Calculated properties

Experimentally, CHf (fcc, Fm-3m) has a density of 12.3 g/cm³. With GGA-PBEsol, we obtain for CHf [R3m, no. 160] a cell parameter a of 3.600 Å, a c-axis lattice parameter of 90.72 Å, a volumetric mass density of 10.25 g cm⁻³, an average nearest-neighbor distance of 2.148 Å, a min. C–1NN distance of 2.120 Å and a longest C–neighbour distance in the first coordination sphere of 2.182 Å. In the lab, Sn (I41/amd) shows a = 5.83, c = 3.18 Å (bct, 293 K) and a density of 7.31 g/cm³ (white tin (tetragonal)). With GGA-PBE, we obtain for white tin (Sn) a cell parameter a of 5.930 Å, a c-axis lattice parameter of 3.227 Å, a volumetric mass density of 6.949 g cm⁻³ and an average nearest-neighbor distance of 3.073 Å.